DFT results

crystal, symmetry, system, method, "hole mobility from full matrix elements, along the best axis [cm²/(V s)]", "hole mobility in the basal plane, where the crystal is tetragonal, trigonal or hexagonal [cm²/(V s)]", "hole mobility along c, where the crystal is tetragonal, trigonal or hexagonal [cm²/(V s)]", "weighted hole mobility, the mobility times the density-of-states mass to the power 3/2 [cm²/(V s)]", momentum relaxation time of holes [fs], "size of the Seebeck coefficient with 10¹⁸ holes per cm³, by that model [μV/K]"
AlCdAsSe, R3m, carriers: holes, "PBEsol, with HSE06's band energies", 200, 200, 68, 46, 44, 370